Simulation summary

Compound; Space group; Functional; Density of states N(E) averaged over approximately E_F ± 0.4 eV [states/eV per atom]
monoclinic ordered PtS0.5Te1.5; C2/m, monoclinic; r2SCAN+D3(BJ)-ATM+SOC; 0.258